Simulation summary

DFT-r2SCAN predicts that In<sub>6</sub>NP<sub>5</sub> (Pmm2) (remark: without LO-TO splitting) has a highest zone-center phonon frequency of 499 cm⁻¹.